DFT results

* ZrTaOs (Imma): r2SCAN meta-GGA magnitude of C$_{Q}$(Ta) 1154 MHz, frequency of the uppermost Ta NQR line 226 MHz
* In$_{3}$Sb (P6$_{3}$/mmc): r2SCAN+rVV10 magnitude of C$_{Q}$(Sb) 87.0 MHz, frequency of the uppermost Sb NQR line 26.1 MHz
* C$_{12}$H$_{18}$IN (P2$_{1}$): r2SCAN+rVV10 magnitude of C$_{Q}$(I) 43.1 MHz, frequency of the uppermost I NQR line 12.6 MHz
* Cl$_{6}$CsMgV (C2): r2SCAN+U+rVV10 magnitude of C$_{Q}$(Mg) 0.836 MHz, frequency of the uppermost Mg NQR line 0.235 MHz, electric field gradient V$_{zz}$ at V 7.02 ×10²¹ V/m², quadrupole asymmetry parameter for vanadium 0.64, magnitude of C$_{Q}$(V) 8.83 MHz, frequency of the uppermost V NQR line 1.81 MHz